Simulation summary

| compound | space group | system | functional | remark | result |
|---|---|---|---|---|---|
| HfZrB4 | P6/mmm | - | r2SCAN meta-GGA | doubtful: two programs disagree under PBEsol | phonon resistivity ρph parallel to c at room temperature 6.301 uOhm cm |
| Al3BNP3 | Cm | at p = 6 GPa | r2SCAN meta-GGA | without LO-TO splitting | highest-frequency Γ mode without LO–TO splitting 725 1/cm |